We ran transition-state theory on r2SCAN+rVV10 on the reaction [C2H3O2]* + Ru(tmm)(CO)3 → [C2H3O2]Ru(tmm)(CO)2* + CO (Ru(tmm)(CO)3 = tricarbonyl(trimethylenemethane)ruthenium) at a full inhibitor layer of acetic acid (bound by AcOH + OH* → C2H3O2* + H2O; 3.4 per nm²) on OH-terminated amorphous SiO2 (4.1 OH nm⁻²) (1.45 nm² cell, gas at 10 Pa) (remark: not checked against measurements; an unconfirmed saddle; one patch of a glass that a learned potential made; the slab has a lower form; with estimated vibrations) and found that its Arrhenius activation energy at 250 °C, relative to the adsorbed state is 1.80 eV, its log₁₀ of the Arrhenius prefactor for the surface reaction starting from the adsorbed state, in s⁻¹, at 250 °C is 11.9, its log10(k/s⁻¹) from the adsorbed state at 250 °C is -5.4, its log10 of the reverse rate constant in s⁻¹ at 250 °C is 7.9 and its log10 of the reactive sticking probability at 250 °C is -18.2.
When Mg substituting for Ga at an a-type threading edge dislocation (TED) in hexagonal Ga1 N1 [P63mc, #186] (Burgers vector 1/3⟨11-20⟩, line along [0001], glide plane (1-100), core structure: 5/7 ring, one defect per 10.4 Å of line) is calculated with r2SCAN meta-GGA (remark: this method missed its lab check in Si; an atom probe ranks the edge and mixed cores the other way), the Eb to the dislocation (Eb > 0 attractive), EF − E_VBM = 1.14 eV is 0.96 eV and the Eb to the dislocation (Eb > 0 attractive), EF − E_VBM = 1.99 eV is 0.81 eV.
We ran r2SCAN with HSE06 band edges + a polaron self-interaction correction on Hf-site La (La_{Hf}) in orthorhombic Hf1 O4 Zr1 [Cmmm, #65] (remark: less sure for a partly filled d or f shell; the host's gap may be too narrow; this method missed its lab check) and found that its E(−1/0) - E_VBM is 0.63 eV and its E_CBM - E(−1/0) is 4.67 eV.
We ran rev-vdW-DF2 on the band of the bend of GeH bonded to two Si (mixed with the bend of H bonded to Ge and Si; the higher in wavenumber of 2 such; one mode per cell) at the reacting site after the step H* + H* → H2(g) (with both atoms from the first of two neighbouring top atoms that aren't dimerised (SiH-H and GeH-H); each site atom also has an outer H) on H-capped (001) face of silicon with 2×1 periodicity (2.4 nm² cell) (remark: the product may have lower forms) and found that its harmonic normal-mode frequency is 544 cm^-1.